Simulation summary

| Formula | Symmetry | Theory | Result |
|---|---|---|---|
| TiSiC₂ | P3m1 | DFT-PBEsol | GH 80.69 GPa; VRH-averaged elastic modulus E 212.3 GPa; second-order elastic constant C11 345.2 GPa; second-order elastic constant C12 112.8 GPa; second-order elastic constant C13 111.7 GPa |
| VGeSi | F222 | PET-OMat-S (machine-learned potential) | GH 112.8 GPa; VRH-averaged elastic modulus E 271.9 GPa; νH 0.206; polycrystalline longitudinal sound velocity 7.077 km/s; vt (polycrystal) 4.307 km/s; ΘD (elastic) 590.4 K |